Task: estimate the HISS result for a Cd_Au center in CaPd2Au4 [#139] (1 in 16).
Answer: DOS within ~0.4 eV of EF 0.221 states/eV per atom